Cs3Li2F5 (I4/mmm) by r²SCAN => single-particle level of the hole polaron measured from the VBM 5.21 eV, stabilisation energy of the self-trapped hole relative to the delocalised hole 2.04 eV
PbV2O6 (C2/m) by r2SCAN+rVV10 => single-particle level of the hole polaron measured from the VBM 0.99 eV, stabilisation energy of the self-trapped hole relative to the delocalised hole 0.37 eV
tetragonal O7SrTa2Tl2 (I4/mmm) by r²SCAN => single-particle level of the hole polaron measured from the VBM 1.71 eV, stabilisation energy of the self-trapped hole relative to the delocalised hole 0.49 eV
monoclinic AgCsN2O6 (C2/m) by r²SCAN => single-particle level of the hole polaron measured from the VBM 2.65 eV, stabilisation energy of the self-trapped hole relative to the delocalised hole 1.24 eV
monoclinic Cl4ErNa (P2/c) by r²SCAN => single-particle level of the hole polaron measured from the VBM 2.78 eV, stabilisation energy of the self-trapped hole relative to the delocalised hole 1.06 eV
trigonal AlCl6K2Li (P-3m1) by r2SCAN+rVV10 => single-particle level of the hole polaron measured from the VBM 2.65 eV, stabilisation energy of the self-trapped hole relative to the delocalised hole 0.85 eV
tetragonal Cl2CsF2Sc (P4/mmm) by r2SCAN+rVV10 => single-particle level of the hole polaron measured from the VBM 3.03 eV, stabilisation energy of the self-trapped hole relative to the delocalised hole 1.18 eV, activation energy for hole hopping 0.31 eV
kieserite-type MgSeO4·H2O (C2/c) by r²SCAN => single-particle level of the hole polaron measured from the VBM 2.23 eV, stabilisation energy of the self-trapped hole relative to the delocalised hole 0.74 eV
trigonal Na2O6SnTe (P-31c) by r²SCAN => single-particle level of the hole polaron measured from the VBM 2.51 eV, stabilisation energy of the self-trapped hole relative to the delocalised hole 0.91 eV
tetragonal Ba3Cl2O5Tm2 (I4/mmm) by r²SCAN => single-particle level of the hole polaron measured from the VBM 1.78 eV, stabilisation energy of the self-trapped hole relative to the delocalised hole 0.67 eV
monoclinic AlAs2LiO7 (C2) by r²SCAN => single-particle level of the hole polaron measured from the VBM 2.38 eV, stabilisation energy of the self-trapped hole relative to the delocalised hole 0.88 eV
K5Na(IO3)6 (P1) by r²SCAN => single-particle level of the hole polaron measured from the VBM 2.03 eV, stabilisation energy of the self-trapped hole relative to the delocalised hole 0.47 eV